First-principles data

Calculations on PdCd2In (space group P63/mmc) with r²SCAN yield an E<sub>form</sub> of -0.31 eV per atom.

Calculations on the (100) surface of Sc5As2S (space group Pnma) with r²SCAN yield an E<sub>surf</sub> of 1.24 J/m2.

With r²SCAN, we obtain for the (01-12) surface plane of rhombohedral W<sub>9</sub>C<sub>4</sub> (space group R32) an E<sub>surf</sub> of 3.08 J/m2.

Calculations on cubic K<sub>3</sub>SbS<sub>3</sub> (potassium thioantimonite) (space group P2<sub>1</sub>3) with r²SCAN+rVV10 yield a ρ<sub>calc</sub> of 2.70 g cm⁻³, a decomposition energy (negative if stable) of -108 meV/atom and a crystal binding energy relative to isolated atoms of 3.28 eV per atom.

Calculations on triclinic Tl<sub>2</sub>Ba<sub>5</sub>Fe<sub>5</sub>S<sub>12</sub>O<sub>48</sub> (space group P-1) with r²SCAN+U yield a theoretical bandgap of 0.76 eV.

Calculations on Li2CuPO4 (space group Cmcm) with HSE yield an E<sub>form</sub> of -2.09 eV per atom.

With LDA, we obtain for orthorhombic IrNb<sub>3</sub>B<sub>4</sub> (space group Pmmm) a ρ<sub>calc</sub> of 10.07 g cm⁻³, a decomposition energy (negative if stable) of 57 meV/atom and a total density of states (TDOS) at E<sub>F</sub> of 0.50 per eV per atom.

Calculations on orthorhombic RhPrS<sub>3</sub> (space group Cmcm) with r²SCAN yield an average volume per atom of 19.2 A^3/atom.